Calculated properties

HSE06 predicts that Pt₂NbZn [P4/mmm, no. 123] (remark: without LO-TO splitting) has a highest zone-center phonon frequency of 232 cm-1. mBJ gives anti-Ruddlesden–Popper Ca₄As₂O a theoretical smallest direct gap of 1.990 eV.